Simulation summary

- cassiterite (SnO2), Ga_Sn-In_Sn complex: hybrid DFT (HSE06) (remark: the host may rearrange around Ga_Sn–In_Sn(0)) pair binding energy for Ga_Sn^0 + In_Sn^0 → (Ga_Sn–In_Sn)^0 (isolated defects minus complex) 0.80 eV
- YCoGe (#62), (100) facet, top layer Y, then Co: DFT (r2SCAN) direction-averaged surface stress (tensile positive) 1.6 N/m
- LuTa3O9 (#11), (10-2) facet, top layer 2 O, then 2 O and O, from the bulk band edges: DFT (r2SCAN) EA 4.03 eV
- Ca2BiGaO6 (#14), Va_O, site 4e at 0.26 0.7 0.05: r2SCAN with HSE06 band edges (remark: further charges may be stable) full width at half maximum of the emission band at room temperature for hole capture at charge +1 0.57 eV
- ZrSi2O6 (#15), P_Si: r2SCAN with HSE06 band edges (remark: further charges may be stable) ε(1+/0) − Ev 5.03 eV, donor ionization energy (1+/0) 1.75 eV
- diamond-cubic Ge (Fd-3m), As on Ge's site next to Ga on Ge's site: DFT (r2SCAN) lowest energy found at a separation of 4.01 Å relative to the nearest-neighbor pair (charge state 0) 0.28 eV, lowest energy found at a separation of 4.71 Å relative to the nearest-neighbor pair (charge state 0) 0.33 eV, lowest energy found at a separation of 5.68 Å relative to the nearest-neighbor pair (charge state 0) 0.35 eV
- Na2NiCrF7 (Imma), (010) surface, ending in NiF (out of NaNiF) over 2 F, from the bulk band edges: hybrid DFT (HSE06) ionization potential 6.86 eV
- CoPO3F·3H2O (#2), (11-1) facet, top layer 2 H, then half a layer of O, half a layer of O and PO2FH2: r2SCAN+U+rVV10 specific surface energy 0.46 J/m2